Calculated properties

DFT (PBEsol) predicts that non-crystalline Co65W35 (liquid-quenched, initial magnetic moments all aligned) (remark: not fully relaxed; a learned potential made the glass) has a minimum W–W interatomic distance of 2.52 Å, a minimum W–Co nearest-neighbour separation of 2.25 Å and a minimum Co–Co interatomic distance of 2.15 Å.